Calculated properties

1. h-BN, (Hᵢ + Hᵢ) complex, at the measured lattice, charge +1, spin 1/2, about Cs symmetry, nucleus: B with 1 H at 1.34 Å and 3 N at 1.46 to 1.56 Å, 1.34 Å from the atom with the most spin: HSE06 (remark: this charge is never the stable one; in a test radical the isotropic part was over 25% off the all-electron value) principal ¹¹B hyperfine value (smallest in size) 12.6 MHz, principal ¹¹B hyperfine value (middle in size) -22.0 MHz, principal ¹¹B hyperfine value (largest in size) -23.4 MHz, core-polarization part of the isotropic ¹¹B hyperfine coupling -9.97 MHz
2. the reaction CH2N* → HCN* + H* on Si-terminated MnP-type RhSi(011) (axes b < a < c): harmonic transition-state theory on optB88-vdW//rev-vdW-DF2 (remark: the same calculation in rev-vdW-DF2 missed its lab check on barriers) log10 of the forward rate constant in s⁻¹ (200 °C) 2.6, log10 of the forward rate constant in s⁻¹ (300 °C) 4.2, log10 of the forward rate constant in s⁻¹ (400 °C) 5.4, log10 of the backward rate constant in s⁻¹ (300 °C, per site at unit coverages) 7.6
3. gas-phase dissociative electron attachment e⁻ + BMe2(NHMe) → BMe(NHMe) + CH3⁻: ωB97M-V//ωB97X-D3(BJ) (remark: not checked against measurements) thermochemical threshold energy at 0 K 4.41 eV
4. the gas-phase oxidative addition Rh(C2H4)Cp + CH3OH → RhH(C2H4)(CH3O)Cp: ωB97X-D3(BJ) reaction entropy at 298 K and 1 bar -170.7 J/(mol K), zero-point contribution to the reaction enthalpy 2.0 kJ/mol
5. TaN(001)/m-HfO₂(001)/TaN(001) MIM structure, Ta atom (bonded to 1 O at 2.21 Å, 5 N at 2.22 to 2.32 Å and 1 Ta at 2.78 Å; in the electrode's outer plane) in a stack: PBEsol ΔSCF on r2SCAN geometries (remark: atoms' shifts narrowly missed their lab check; one small model of the interface; the stack has a lower, rebuilt form) difference of the Ta 4f binding energy from that of gaseous TaF5 (the solid's counted from the Fermi level, and the gas's from the vacuum level) -11.29 eV, core-level Ta 4f binding-energy shift (relative to the mean line inside the electrode) 0.22 eV, initial-state part of the Ta 4f shift (relative to the mean line inside the electrode) 0.15 eV, final-state (screening) part of the Ta 4f shift (relative to the mean line inside the electrode) 0.07 eV
6. ZnGaInO₄ (P2/m), (Li(Zn) + V(O)) complex, Ga and Zn ordered in rows, charge +1, on the O site with 1 Zn at 1.98 Å and 3 In at 2.15 to 2.17 Å, atom: Li with 4 O at 1.91 to 1.97 Å, part of the defect: r2SCAN ΔSCF (remark: such values missed their lab check, which had only other elements) core-level Li 1s binding-energy shift (relative to Li on Zn's site at charge -1) 0.60 eV, initial-state part of the Li 1s shift (relative to Li on Zn's site at charge -1) 0.68 eV, final-state (screening) part of the Li 1s shift (relative to Li on Zn's site at charge -1) -0.08 eV
7. CH₂C* dissociation to CHC* + H* on Ni-terminated δ-Ni₂Si(100) (cell axes ordered b < a < c): optB88-vdW//rev-vdW-DF2 (remark: the same calculation in rev-vdW-DF2 missed its lab check) activation barrier from the adsorbed reactant 1.17 eV
8. gas-phase reaction BH2OC(CF3)(CHC(CF3)(O)) → BHOC(CF3)(CHC(CF3)(O)) + H: r2SCAN+rVV10//PBE0-D3(BJ) (remark: not checked against measurements) reaction enthalpy at 298 K 178.1 kJ/mol